Simulation summary

Ru3IrGaGe3 (space group R3), (21-31) surface by r2SCAN → specific surface energy 1.9 J m⁻²
rhombohedral ZnCd2CaO4(01-15) surface (space group R-3m, No. 166) by r2SCAN → specific surface energy 0.8 J m⁻²
tetragonal Ag2K2CsH4I4F5(103) surface (space group P-42m, No. 111) by r2SCAN → specific surface energy 0.2 J m⁻²
β-lithium orthotantalate(021) surface (space group C2/c, No. 15) by r2SCAN → specific surface energy 0.9 J m⁻²
orthorhombic SnSr4Se2S3(010) surface (space group Imm2, No. 44) by r2SCAN → specific surface energy 0.3 J m⁻²
Mg11GaSe8S4 (space group P1), (01-1) surface by r2SCAN (remark: may be polar) → specific surface energy 0.7 J m⁻²
tetragonal In2ZnNi5N2(103) surface (space group I4/mmm, No. 139), no spin by r2SCAN (remark: perhaps lowered by a distortion) → specific surface energy 0.7 J m⁻²
pyrochlore yttrium dititanate(331) surface by r2SCAN → specific surface energy 1.3 J m⁻²
rhombohedral Pd3Ni13B(21-31) surface (space group R-3m, No. 166) by r2SCAN → specific surface energy 2.1 J m⁻²
trigonal Cu8Ti6O3(2-1-11) surface (space group P-3, No. 147) by r2SCAN → specific surface energy 1.6 J m⁻²
ThTiN2 (space group Pnma), (112) surface by r2SCAN → specific surface energy 1.6 J m⁻²
monoclinic Sb3Te2S2(001) surface (space group C2/m, No. 12) by r²SCAN+rVV10 (remark: perhaps lowered by a distortion) → specific surface energy 0.2 J m⁻²
Ti2GeC MAX phase (space group P63/mmc), (10-11) surface by r2SCAN → specific surface energy 2.1 J m⁻²
monoclinic Mg6Ca15Sb4As2S12(102) surface (space group C2/m, No. 12) by r²SCAN+rVV10 (remark: may be polar) → specific surface energy 0.6 J m⁻²
trigonal CaSi4O9(10-10) surface (space group P321, No. 150) by r2SCAN → specific surface energy 1.2 J m⁻²
orthorhombic thallium difluorophosphate(021) surface (space group Cmcm, No. 63) by r²SCAN+rVV10 (remark: perhaps lowered by a distortion) → specific surface energy 0.2 J m⁻²
CdAl16Sn7O32 (space group Pm), (010) surface by r2SCAN → specific surface energy 0.9 J m⁻²
Mn5NiPd20I2 (space group P4mm), (001) surface by r2SCAN → specific surface energy 0.1 J m⁻²
hexagonal MoZnN2(0001) surface (space group P63/mmc, No. 194) by r2SCAN (remark: may be polar) → specific surface energy 2.3 J m⁻²
rhombohedral Hg3Na16Te8(01-15) surface (space group R-3m, No. 166) by r2SCAN → specific surface energy 0.2 J m⁻²
monoclinic Sn3In8Zn4MoP15O(011) surface (space group Pm, No. 6) by r2SCAN → specific surface energy 0.8 J m⁻²
cubic CuNiLiSi(110) surface (space group F-43m, No. 216), no spin by r2SCAN → specific surface energy 1.2 J m⁻²
monoclinic BiNaTe2(001) surface (space group C2/c, No. 15) by r²SCAN+rVV10 → specific surface energy 0.3 J m⁻²
monoclinic Al2CrC2(111) surface (space group C2, No. 5) by r2SCAN → specific surface energy 1.4 J m⁻²
TaMo2Ga2B4 (space group Immm), (010) surface by r2SCAN → specific surface energy 1.4 J m⁻²
Ga8Al7BiAs16 (space group I-42m), (211) surface by r2SCAN → specific surface energy 0.8 J m⁻²
monoclinic NaB3C2N2(010) surface (space group Pm, No. 6) by r²SCAN+rVV10 → specific surface energy 0.3 J m⁻²
BeWN2 (space group P63mc), (10-11) surface by r2SCAN (remark: may be polar) → specific surface energy 2.7 J m⁻²
Sb3AsS4Br3Cl (space group P1), (101) surface by r2SCAN → specific surface energy 0.1 J m⁻²
rhombohedral Al7Zn8SbAs8S8(01-18) surface (space group R3m, No. 160) by r2SCAN → specific surface energy 0.6 J m⁻²
perovskite BiSrO3(10-1) surface by r2SCAN → specific surface energy 0.7 J m⁻²
monoclinic Ir3RhSi2(210) surface (space group P21/m, No. 11) by r2SCAN → specific surface energy 2.0 J m⁻²